1. BaAg5Al7 in Imm2: DFT-r2SCAN imaginary part of the interband dielectric function at 3 eV 15, imaginary part of the interband dielectric function at 5 eV 3.7
2. Ir7Pt in Fm-3m: DFT-r2SCAN imaginary part of the interband dielectric function at 0.5 eV 119, imaginary part of the interband dielectric function at 0.75 eV 73, imaginary part of the interband dielectric function at 1 eV 45, imaginary part of the interband dielectric function at 1.25 eV 40, imaginary part of the interband dielectric function at 1.5 eV 35, imaginary part of the interband dielectric function at 2 eV 32
3. Ca4MgIr in C2/c: DFT-r2SCAN imaginary part of the interband dielectric function at 0.5 eV 78, imaginary part of the interband dielectric function at 0.75 eV 46, imaginary part of the interband dielectric function at 1 eV 30, imaginary part of the interband dielectric function at 1.25 eV 19, imaginary part of the interband dielectric function at 1.5 eV 13, imaginary part of the interband dielectric function at 2 eV 7.3
4. SrCu2SeS in Cmcm: DFT-r2SCAN imaginary part of the interband dielectric function at 0.5 eV 5.2, imaginary part of the interband dielectric function at 0.75 eV 4.8, imaginary part of the interband dielectric function at 1 eV 4.1, imaginary part of the interband dielectric function at 1.25 eV 4.1, imaginary part of the interband dielectric function at 1.5 eV 6.7, imaginary part of the interband dielectric function at 2 eV 9.7
5. Fe5Zn2Ga in I4/mmm: DFT-r2SCAN imaginary part of the interband dielectric function at 0.5 eV 81, imaginary part of the interband dielectric function at 0.75 eV 76, imaginary part of the interband dielectric function at 1 eV 50, imaginary part of the interband dielectric function at 1.25 eV 29, imaginary part of the interband dielectric function at 1.5 eV 20, imaginary part of the interband dielectric function at 2 eV 19
6. BaPd4SnP2 in P4/mmm: DFT-r2SCAN imaginary part of the interband dielectric function at 0.5 eV 20, imaginary part of the interband dielectric function at 0.75 eV 25, imaginary part of the interband dielectric function at 1 eV 23, imaginary part of the interband dielectric function at 1.25 eV 22, imaginary part of the interband dielectric function at 1.5 eV 27, imaginary part of the interband dielectric function at 2 eV 12
7. Y2AgAu4Al3 in P-4m2: DFT-r2SCAN imaginary part of the interband dielectric function at 0.5 eV 81, imaginary part of the interband dielectric function at 0.75 eV 51, imaginary part of the interband dielectric function at 1 eV 31, imaginary part of the interband dielectric function at 1.25 eV 22, imaginary part of the interband dielectric function at 1.5 eV 19, imaginary part of the interband dielectric function at 2 eV 7.8
8. RhPt2Ge3 in R-3c: DFT-r2SCAN imaginary part of the interband dielectric function at 3 eV 9.9, imaginary part of the interband dielectric function at 5 eV 10
9. Sc4CoIn3 in P4/mmm: DFT-r2SCAN imaginary part of the interband dielectric function at 0.5 eV 39, imaginary part of the interband dielectric function at 0.75 eV 32, imaginary part of the interband dielectric function at 1 eV 24, imaginary part of the interband dielectric function at 1.25 eV 17, imaginary part of the interband dielectric function at 1.5 eV 19, imaginary part of the interband dielectric function at 2 eV 17
10. ScPd2Cu3 in C2/c: DFT-r2SCAN imaginary part of the interband dielectric function at 3 eV 14, imaginary part of the interband dielectric function at 5 eV 7.4
11. Au6In in P4/mmm: DFT-r2SCAN imaginary part of the interband dielectric function at 0.5 eV 113, imaginary part of the interband dielectric function at 0.75 eV 71, imaginary part of the interband dielectric function at 1 eV 45, imaginary part of the interband dielectric function at 1.25 eV 30, imaginary part of the interband dielectric function at 1.5 eV 18, imaginary part of the interband dielectric function at 2 eV 5.9
12. HfZrSi2 in Pmc21: DFT-r2SCAN imaginary part of the interband dielectric function at 0.5 eV 62, imaginary part of the interband dielectric function at 0.75 eV 48, imaginary part of the interband dielectric function at 1 eV 39, imaginary part of the interband dielectric function at 1.25 eV 31, imaginary part of the interband dielectric function at 1.5 eV 27, imaginary part of the interband dielectric function at 2 eV 19